Within DFT (r2SCAN), rhombohedral TaBe3(10-11) surface in R-3m is found to have a vacuum work function of 4.8 eV.
monoclinic Sr4Nb5O15(20-1) surface in C2/m was studied in DFT (r2SCAN), where its vacuum work function equals 3.2 eV.
Within DFT (r2SCAN), orthorhombic RbAu3Ga2(100) surface in Pnma is found to have a vacuum work function of 3.0 eV.
The (10-11) facet of hexagonal chromium arsenide (CrAs) in P6_3/mmc was studied in DFT (r2SCAN), where its vacuum work function equals 4.3 eV.
Within r²SCAN+rVV10, rhombohedral Mg3Ag4In(11-20) surface in R-3m is found to have a vacuum work function of 4.3 eV.
The (102) surface of V5SiB2 in I4/mcm was studied in DFT (r2SCAN), where its vacuum work function equals 4.3 eV.
cubic SmZn(210) surface in Pm-3m was studied in DFT (r2SCAN), where its vacuum work function equals 3.3 eV.
The (312) facet of tetragonal dichromium boride (Cr2B) in I4/mcm (spin-paired calculation) was studied in DFT (r2SCAN), where its vacuum work function equals 4.6 eV. Measurements on Cr2B (Fddd) find a work function of 2.46 eV (extrapolated to 0 K from linear high-temperature dependence).
tetragonal NaIrGe(001) surface in P4/nmm was studied in DFT (r2SCAN), where its vacuum work function equals 2.3 eV.
Within r²SCAN+rVV10, the (111) facet of tetragonal ytterbium tetraboride (YbB4) in P4/mbm is found to have a vacuum work function of 3.6 eV.
Within DFT (r2SCAN), the (311) surface of Sc2Ir5GeB2 in P4/mbm is found to have a vacuum work function of 4.5 eV.
Within r²SCAN+rVV10, tetragonal Cu8Ga(211) surface in I4/mmm is found to have a vacuum work function of 4.5 eV.
orthorhombic Y2Zn5Si(100) surface in Cmcm was studied in r²SCAN+rVV10, where its vacuum work function equals 4.3 eV.
hexagonal tantalum disilicide(10-10) surface was studied in DFT (r2SCAN), where its vacuum work function equals 4.0 eV. In experiments on TaSi2 (P6222), the work function is 4.71 eV (298 K).
tetragonal ScZr2Sb(100) surface in I-4 was studied in DFT (r2SCAN), where its vacuum work function equals 3.3 eV.
The (101) surface of Y2Cu3Ga5 in Ibam was studied in DFT (r2SCAN), where its vacuum work function equals 4.1 eV.
Within DFT (r2SCAN), tetragonal W2Mo3(112) surface in I4/mmm is found to have a vacuum work function of 4.2 eV.
Within DFT (r2SCAN), the (111) surface of Ti2MoPb in Fm-3m is found to have a vacuum work function of 4.1 eV.
Within DFT (r2SCAN), orthorhombic TiW3(013) surface in Immm is found to have a vacuum work function of 4.0 eV.
Within DFT (r2SCAN), orthorhombic Mo2Be3B2(151) surface in Cmmm is found to have a vacuum work function of 4.3 eV.
Within DFT (r2SCAN), tetragonal Tc2Al(110) surface in I4/mmm is found to have a vacuum work function of 4.7 eV.
Within DFT (r2SCAN), ThCr2Si2-type SmCo2Si2(105) surface (spin-paired calculation) is found to have a vacuum work function of 3.5 eV.
Within r²SCAN+rVV10, the (10-12) facet of trigonal disilicon tritelluride (Si2Te3) in P-31m is found to have a vacuum work function of 4.4 eV.
Within DFT (r2SCAN), the (010) surface of Nd11Ir4In9 in Cmmm is found to have a vacuum work function of 2.5 eV.
Within r²SCAN+rVV10, orthorhombic TaNiB2(101) surface in Pnma (spin-paired calculation) is found to have a vacuum work function of 4.6 eV.
cubic perovskite ScRh3B(221) surface was studied in r²SCAN+rVV10, where its vacuum work function equals 4.5 eV.
cubic CoPt3Si8(111) surface in Pm-3m (spin-paired calculation) was studied in DFT (LDA), where its vacuum work function equals 4.8 eV.
Within DFT (r2SCAN), rhombohedral Cr3N2(11-23) surface in R-3c is found to have a vacuum work function of 4.3 eV.
Within r²SCAN+rVV10, hexagonal Nd5GaBi3(21-30) surface in P6_3/mcm is found to have a vacuum work function of 3.5 eV.
The (131) surface of Fe2Pt3Al in Cmmm was studied in DFT (r2SCAN), where its vacuum work function equals 4.7 eV.
FeB-type YNi(101) surface (spin-paired calculation) was studied in DFT (r2SCAN), where its vacuum work function equals 2.6 eV.
hexagonal Zr5Ge4(0001) surface in P6_3/mcm was studied in DFT (r2SCAN), where its vacuum work function equals 3.6 eV.